Computed values

Zr (zirconium) (P63/mmc), zinc at an interstitial site (Zn(i)) by r2SCAN meta-GGA => local magnetic moment on Zn 0 Bohr magnetons, V_rel 18.6 Å³, minimum Zn-Zr distance 2.52 Å